Calculated properties

| Compound | Space group | Functional | Magnetization M [Bohr magnetons per atom] |
|---|---|---|---|
| orthorhombic BaCuMnSe3 | Cmcm | PBEsol | 0.67 |